{"formula": "a-Si3N4 with 4.3 NH2/nm² and 4.3 NH/nm²", "case": "tetrakis(dimethylamido)hafnium adsorbed on a full inhibitor layer of 1,2-ethanedithiol (bound by ethanedithiol + NH2* → C2H5S2* + NH3; 3.4 per nm²), 1.16 nm² supercell", "xc": "transition-state theory on r2SCAN+rVV10", "remark": "not checked against measurements; one patch of a glass that a learned potential made; the reference layer relaxed to a lower form; the slab has a lower form; with estimated vibrations", "Arrhenius activation energy of molecular desorption (250 °C) [eV]": 0.79, "log10 of the prefactor of molecular desorption in s⁻¹ (250 °C)": 20.0, "log10 of the rate constant of molecular desorption in s⁻¹ (150 °C)": 10.5, "log10 of the rate constant of molecular desorption in s⁻¹ (250 °C)": 12.3}
{"formula": "amorphous SiO2 surface bearing 4.1 OH groups per nm²", "case": "tris(tert-butoxy)(hydroxy)silane adsorbed on a full inhibitor layer of (dimethylamino)trimethylsilane (bound by SiMe3(NMe2) + H* → SiC3H9* + C2H7N; 2.8 per nm²), less one molecule per cell,, 1.45 nm² supercell", "xc": "transition-state theory on rev-vdW-DF2//r2SCAN+rVV10", "remark": "not checked against measurements; one patch of a glass that a learned potential made; the slab has a lower form; with estimated vibrations", "Arrhenius activation energy of molecular desorption (250 °C) [eV]": 0.75, "log10 of the rate constant of molecular desorption in s⁻¹ (150 °C)": 10.7, "log10 of the rate constant of molecular desorption in s⁻¹ (250 °C)": 12.4}
{"formula": "H-terminated Si0.5Ge0.5(100)-(2×1) (one H per dimer atom)", "case": "bis(ethylcyclopentadienyl)ruthenium adsorbed, 1.22 nm² supercell", "xc": "transition-state theory on optB88-vdW//r2SCAN+rVV10", "remark": "not checked against measurements; one random arrangement of the alloy", "Arrhenius activation energy of molecular desorption (250 °C) [eV]": 0.75, "log10 of the rate constant of molecular desorption in s⁻¹ (150 °C)": 8.3, "log10 of the rate constant of molecular desorption in s⁻¹ (250 °C)": 10.0, "log10 of the rate constant of molecular desorption in s⁻¹ (350 °C)": 11.1, "log10 of the rate constant of molecular desorption in s⁻¹ (450 °C)": 11.9}
{"formula": "bare TiN(100) slab", "case": "MoCl5 adsorbed on a full inhibitor layer of diethyl disulfide (bound by Et2S2 → 2 C2H5S*; 2.8 per nm²), less one molecule per cell,, 1.78 nm² supercell", "xc": "transition-state theory on rev-vdW-DF2//r2SCAN+rVV10", "remark": "not checked against measurements; the adsorbed precursor is ionized, so this holds only at about one per cell; with estimated vibrations", "Arrhenius activation energy of molecular desorption (400 °C) [eV]": 1.31, "log10 of the rate constant of molecular desorption in s⁻¹ (250 °C)": 4.2, "log10 of the rate constant of molecular desorption in s⁻¹ (400 °C)": 7.0, "log10 of the rate constant of molecular desorption in s⁻¹ (550 °C)": 8.8}
{"formula": "Co(0001)-(1×1)-H with H in fcc sites", "case": "bis(ethylcyclopentadienyl)ruthenium adsorbed, 0.84 nm² supercell", "xc": "transition-state theory on r2SCAN+rVV10", "remark": "not checked against measurements; another reaction may be faster; crowded by its periodic images", "Arrhenius activation energy of molecular desorption (250 °C) [eV]": 0.88, "log10 of the prefactor of molecular desorption in s⁻¹ (250 °C)": 17.1, "log10 of the rate constant of molecular desorption in s⁻¹ (150 °C)": 6.6, "log10 of the rate constant of molecular desorption in s⁻¹ (250 °C)": 8.6, "log10 of the rate constant of molecular desorption in s⁻¹ (350 °C)": 10.0, "log10 of the rate constant of molecular desorption in s⁻¹ (450 °C)": 10.9}
{"formula": "amorphous HfO2 surface bearing 6.7 OH groups per nm²", "case": "HfCl4 adsorbed on a full inhibitor layer of 1-hexyne (bound by BuCCH + OH* → C6H9* + H2O; 5.0 per nm²), less one molecule per cell,, 1.19 nm² supercell", "xc": "transition-state theory on r2SCAN+rVV10", "remark": "not checked against measurements; it binds more strongly between the inhibitors; one patch of a glass that a learned potential made; rates may be too high at low temperature; with estimated vibrations", "Arrhenius activation energy of molecular desorption (250 °C) [eV]": 0.48, "log10 of the prefactor of molecular desorption in s⁻¹ (250 °C)": 16.5, "log10 of the rate constant of molecular desorption in s⁻¹ (150 °C)": 10.7, "log10 of the rate constant of molecular desorption in s⁻¹ (250 °C)": 11.8, "log10 of the rate constant of molecular desorption in s⁻¹ (350 °C)": 12.6}
{"formula": "bare Pt(111)", "case": "tris(acetylacetonato)ruthenium adsorbed, 1.67 nm² cell", "xc": "transition-state theory on rev-vdW-DF2//r2SCAN+rVV10", "remark": "this method missed its lab check on desorption; its electronic state is in doubt; the adsorbed molecule has a nearly broken bond", "Arrhenius activation energy of molecular desorption (250 °C) [eV]": 2.24, "log10 of the rate constant of molecular desorption in s⁻¹ (150 °C)": -5.0, "log10 of the rate constant of molecular desorption in s⁻¹ (250 °C)": 0.1, "log10 of the rate constant of molecular desorption in s⁻¹ (350 °C)": 3.6, "log10 of the rate constant of molecular desorption in s⁻¹ (450 °C)": 6.0}
{"formula": "bare Ru(10-10)", "case": "HfCl4 adsorbed on a full inhibitor layer of (dimethylamino)trimethylsilane (bound by SiMe3(NMe2) → SiC5H14N* + ½ H2; 2.2 per nm²), 0.92 nm² cell", "xc": "transition-state theory on r2SCAN+rVV10", "remark": "not checked against measurements; it binds more strongly between the inhibitors; r2SCAN+rVV10's magnetism here may be an artefact; with estimated vibrations", "Arrhenius activation energy of molecular desorption (250 °C) [eV]": 0.88, "log10 of the prefactor of molecular desorption in s⁻¹ (250 °C)": 17.9, "log10 of the rate constant of molecular desorption in s⁻¹ (150 °C)": 7.4, "log10 of the rate constant of molecular desorption in s⁻¹ (250 °C)": 9.4, "log10 of the rate constant of molecular desorption in s⁻¹ (350 °C)": 10.7}
{"formula": "Cu (111), bare", "case": "AlCl3 adsorbed on a full inhibitor layer of aniline (bound by aniline → C6H6N* + ½ H2; 5.4 per nm²), 1.48 nm² supercell", "xc": "transition-state theory on optB88-vdW//r2SCAN+rVV10", "remark": "not checked against measurements; with estimated vibrations", "Arrhenius activation energy of molecular desorption (250 °C) [eV]": 0.73, "log10 of the rate constant of molecular desorption in s⁻¹ (150 °C)": 7.8, "log10 of the rate constant of molecular desorption in s⁻¹ (250 °C)": 9.5, "log10 of the rate constant of molecular desorption in s⁻¹ (350 °C)": 10.6}
{"formula": "Mo (110), bare", "case": "MoCl5 adsorbed on a full inhibitor layer of (dimethylamino)dimethyl(3,3,3-trifluoropropyl)silane (bound by SiMe2(C2H4CF3)(NMe2) → SiC7H15NF3* + ½ H2; 2.0 per nm²), 1.54 nm² supercell", "xc": "transition-state theory on optB88-vdW//r2SCAN+rVV10", "remark": "not checked against measurements; the adsorbed precursor is ionized, so this holds only at about one per cell; with estimated vibrations", "Arrhenius activation energy of molecular desorption (400 °C) [eV]": 1.85, "log10 of the rate constant of molecular desorption in s⁻¹ (250 °C)": -1.1, "log10 of the rate constant of molecular desorption in s⁻¹ (400 °C)": 3.0, "log10 of the rate constant of molecular desorption in s⁻¹ (550 °C)": 5.5}
{"formula": "W-terminated WC(0001), bare", "case": "Mo(CO)6 adsorbed, 0.88 nm² supercell", "xc": "transition-state theory on r2SCAN+rVV10", "remark": "not checked against measurements", "Arrhenius activation energy of molecular desorption (250 °C) [eV]": 5.20, "log10 of the prefactor of molecular desorption in s⁻¹ (250 °C)": 21.0, "log10 of the rate constant of molecular desorption in s⁻¹ (150 °C)": -40.9, "log10 of the rate constant of molecular desorption in s⁻¹ (250 °C)": -29.0, "log10 of the rate constant of molecular desorption in s⁻¹ (350 °C)": -21.0, "log10 of the rate constant of molecular desorption in s⁻¹ (450 °C)": -15.3}
{"formula": "hydroxylated rutile-type SnO2(110) with 4.7 μ1-OH and 4.7 μ2-OH per nm²", "case": "bis(ethylcyclopentadienyl)ruthenium adsorbed, 1.29 nm² supercell", "xc": "transition-state theory on optB88-vdW//r2SCAN+rVV10", "remark": "not checked against measurements; an electron probably moves on adsorption; sensitive to the slab's thickness", "Arrhenius activation energy of molecular desorption (250 °C) [eV]": 1.07, "log10 of the rate constant of molecular desorption in s⁻¹ (150 °C)": 4.6, "log10 of the rate constant of molecular desorption in s⁻¹ (250 °C)": 7.1, "log10 of the rate constant of molecular desorption in s⁻¹ (350 °C)": 8.7, "log10 of the rate constant of molecular desorption in s⁻¹ (450 °C)": 9.9}
{"formula": "W (110), bare", "case": "AlCl3 adsorbed on a full inhibitor layer of aniline (bound by aniline → C6H6N* + ½ H2; 2.7 per nm²), 1.48 nm² supercell", "xc": "transition-state theory on optB88-vdW//r2SCAN+rVV10", "remark": "not checked against measurements; with estimated vibrations", "Arrhenius activation energy of molecular desorption (250 °C) [eV]": 1.63, "log10 of the rate constant of molecular desorption in s⁻¹ (150 °C)": -2.8, "log10 of the rate constant of molecular desorption in s⁻¹ (250 °C)": 1.0, "log10 of the rate constant of molecular desorption in s⁻¹ (350 °C)": 3.5}
{"formula": "amorphous Al2O3 surface bearing 7.2 OH groups per nm²", "case": "bis(acetylacetonato)dioxomolybdenum adsorbed on a full inhibitor layer of (dimethylamino)trimethylsilane (bound by SiMe3(NMe2) + H* → SiC3H9* + C2H7N; 2.7 per nm²), less one molecule per cell,, 1.11 nm² supercell", "xc": "transition-state theory on optB88-vdW//r2SCAN+rVV10", "remark": "not checked against measurements; crowded by its periodic images; one patch of a glass that a learned potential made; the slab has a lower form; with estimated vibrations", "Arrhenius activation energy of molecular desorption (250 °C) [eV]": 1.78, "log10 of the rate constant of molecular desorption in s⁻¹ (150 °C)": -0.5, "log10 of the rate constant of molecular desorption in s⁻¹ (250 °C)": 3.6, "log10 of the rate constant of molecular desorption in s⁻¹ (350 °C)": 6.3}
{"formula": "La2O3(0001) (hexagonal, hydroxylated, 10.0 OH/nm²)", "case": "(cyclopentadienyl)tris(dimethylamido)hafnium adsorbed, 1.20 nm² supercell", "xc": "transition-state theory on optB88-vdW//r2SCAN+rVV10", "remark": "not checked against measurements; includes a rearrangement of the surface; the slab has a lower form; the surface has many forms, and lower ones may exist", "Arrhenius activation energy of molecular desorption (250 °C) [eV]": 1.29, "log10 of the rate constant of molecular desorption in s⁻¹ (150 °C)": 7.6, "log10 of the rate constant of molecular desorption in s⁻¹ (250 °C)": 10.6, "log10 of the rate constant of molecular desorption in s⁻¹ (350 °C)": 12.6}
{"formula": "wurtzite-structure (B4) CoO(0001) with 5.7 bridging OH per nm², standing in for the native oxide of cobalt", "case": "MoO2Cl2 adsorbed on a full inhibitor layer of acetylacetone (enol) (bound by Hacac + OH* → C5H7O2* + H2O; 2.8 per nm²), 1.40 nm² supercell", "xc": "transition-state theory on rev-vdW-DF2//r2SCAN+rVV10", "remark": "not checked against measurements; this method nearly closes the oxide's gap; with estimated vibrations", "Arrhenius activation energy of molecular desorption (400 °C) [eV]": 2.23, "log10 of the rate constant of molecular desorption in s⁻¹ (250 °C)": -3.7, "log10 of the rate constant of molecular desorption in s⁻¹ (400 °C)": 1.1, "log10 of the rate constant of molecular desorption in s⁻¹ (550 °C)": 4.1}